- ordered Ga$_{0.2}$Al$_{0.8}$As in Imm2, uniaxial strain ∥ [001]: +1%: PET-MAD-S 1.6+D3(BJ) (machine-learned potential) mean atomic volume 23 Å³ per atom
- Cu3Au-type SnPd$_{3}$: PBEsol mass per unit volume 11.59 g/cm^3, ⟨d$_{NN}$⟩ 2.810 Å, lattice parameter a 3.974 Å, average nearest-neighbor distance at the 12-coordinate Pd site 2.810 Å; vs measured: a = 3.97 Å (cubic (fcc))
- ordered Ga$_{0.8}$In$_{0.2}$N in R-3m, (0001)-plane biaxial strain: +1%: GFN1-xTB (tight binding) E(ε) − E(0) 1.608 meV/atom, mean in-plane stress (negative in compression) 2.170 GPa
- ilmenite-type BiAgO$_{3}$, uniaxial strain ∥ [0001]: +1.2%: PBEsol average DOS within approximately ±0.2 eV of the Fermi level 0.778 states/eV per atom, E(ε) − E(0) 0.300 meV/atom, σ (uniaxial, tension positive) 0.572 GPa
- scheelite-type WSrO$_{4}$, under 7.5 GPa: rev-vdW-DF2 theoretical E$_{g}$ (direct) 4.455 eV
- MgCdAsCl in P-6m2: LDA (remark: doubtful: it includes the strain energy of another functional's geometry) ΔE$_{f}$ -0.7 eV per atom
- Cu$_{3}$Pt in Pmmm: PET-OMat-S (machine-learned potential) mean atomic volume 13 Å³ per atom
- SnPb$_{4}$Se$_{5}$ in I4/mmm, +2% biaxial strain parallel to (001), zero out-of-plane strain: PET-OMAD-S (machine-learned potential) E(ε) − E(0) 8.914 meV/atom, mean in-plane stress (negative in compression) 2.403 GPa
- AlCu$_{3}$Pd$_{3}$Fe in P-4m2, (001)-plane biaxial strain: +2.4%: PBE average DOS within approximately ±0.2 eV of the Fermi level 0.668 states/eV per atom, near-E$_{F}$ spin polarization -62.70 %, maximum atom-resolved spin moment 3.046 μ_B
- ThSbSe in P4/nmm: PBEsol mean atomic volume 26 Å³ per atom
- CuPt-ordered InGaAs2 in R3m: PBEsol ΔE$_{f}$ -0.2 eV per atom
- GeZrO$_{4}$ in P2$_{1}$/m, uniaxial strain ∥ [010]: -2%: PBE longest Zr bond length in the first coordination shell 2.242 Å, ⟨ε$_{⊥}$⟩ 0.150 %
- Al2NP in P-6m2: r2SCAN+rVV10 directionally averaged hole effective mass (harmonic mean) 1.299 m_e
- Sb$_{3}$GaAs$_{4}$ in P3m1, under 1 GPa: PBEsol lattice parameter a 4.720 Å, unit-cell parameter c 11.52 Å, mass per unit volume 5.488 g/cm^3, ⟨d$_{NN}$⟩ 2.679 Å, shortest bond length from As to its first coordination sphere 2.596 Å, longest As bond length in the first coordination shell 2.781 Å
- SnMgO$_{3}$ in R32: PBEsol mass per unit volume 5.607 g/cm^3, ⟨d$_{NN}$⟩ 2.046 Å, lattice parameter a 5.256 Å, unit-cell parameter c 14.19 Å, average nearest-neighbor distance at the 6-coordinate Mg site 2.119 Å
- CuAuLa$_{2}$Se$_{4}$ in Pma2, (001)-plane biaxial strain: -2.4%: PBEsol lattice parameter a 7.511 Å, unit cell dimension b 7.407 Å, unit-cell parameter c 6.589 Å, mass per unit volume 7.739 g/cm^3, ⟨d$_{NN}$⟩ 2.597 Å, shortest bond length from Se to its first coordination sphere 2.396 Å
- ordered Mg$_{0.5}$Cd$_{0.5}$Cl$_{2}$, 2D sheet, uniaxial strain of +1% in the sheet plane, transverse to the shortest primitive vector: r²SCAN IP 8.2 eV
- Cd7S6Se in R3m: Stillinger-Weber (force field) mean atomic volume 25 Å³ per atom
- ordered Ga$_{0.5}$Al$_{0.5}$P in R3m, uniaxial strain ∥ [1-100]: -3%: GLLB-SC directionally averaged hole effective mass (harmonic mean) 0.303 m_e
- HfC$_{2}$ in P6/mmm: LDA average DOS within approximately ±0.2 eV of the Fermi level 0.274 states/eV per atom, ⟨v$_{F}$⟩ 8.666 10⁵ m/s
- ordered AuGaS$_{0.25}$Se$_{1.75}$ in P3m1, under 2 GPa: PBE+D3 average DOS within approximately ±0.4 eV of the Fermi level 0.490 states/eV per atom
- Ba3ZrSn2O9 in P-3m1: rigid-ion Morse (force field) compression modulus 161 GPa
- ordered Ba$_{0.5}$Sr$_{0.5}$TiO$_{3}$ in Amm2, under 8 GPa: rigid-ion Morse (force field) mean atomic volume 12 Å³ per atom
- ScTaO4 in I-4m2: PBEsol c$_{13}$ 123.8 GPa, c$_{33}$ 189.0 GPa, c$_{44}$ 32.49 GPa, ν$_{H}$ 0.358, longitudinal wave velocity of the polycrystalline aggregate 6.408 km/s, polycrystalline transverse sound velocity 3.013 km/s
- In$_{2}$AlN$_{3}$ in P-3m1: PBE0 theoretical band-gap energy 2.7 eV
- ordered Ta$_{0.5}$Nb$_{0.5}$C in Cm: PET-OMat-S (machine-learned potential) lowest zone-centre optic mode frequency (negative when imaginary) 83.33 cm⁻¹
- Bi2SeTe2, sheet: r²SCAN EA 4.6 eV
- NiTiSi$_{2}$ in Pmn2$_{1}$: MACE-MPA-0 (machine-learned potential) mean atomic volume 13 Å³ per atom
- beta′-AgMg, under 2 GPa: PBE average DOS within approximately ±0.2 eV of the Fermi level 0.270 states/eV per atom, ⟨v$_{F}$⟩ 13.33 10⁵ m/s
- BiScO3 in R3c, on the lattice of BiFeO3: HSE06 theoretical band-gap energy 4.1 eV
- HfO$_{2}$ in P4$_{2}$/nmc, +1.5% biaxial strain parallel to (001), zero out-of-plane strain: PBE lowest zone-centre optic mode frequency (negative when imaginary) -63.89 cm⁻¹, average electronic part of the relative permittivity 5.034; vs measured: unstrained HfO2 (phase not stated): electronic permittivity = 4 (refractive index squared)
- KMgNiO6I in P312, +2.4% biaxial strain in the (0001) plane: r²SCAN maximum atom-resolved spin moment 1.658 μ_B, E(ε) − E(0) 13.06 meV/atom, mean in-plane stress (negative in compression) 5.853 GPa